Computed values

Compound, Symmetry, Case, Functional, Result
scandium vanadium germanide (ScVGe₄), F222, -, DFT (PBE), volume 17 Å³/atom
Cu₈O₂SeS, F4̄3m, -1% biaxial strain in the (001) plane, rev-vdW-DF2, electron effective mass 0.25 m_e